Calculated properties

Ti3Si in P63/mmc / r²SCAN / reflection dip wavelength λ_dip: 400 nm / R_min at the reflectivity dip: 44 %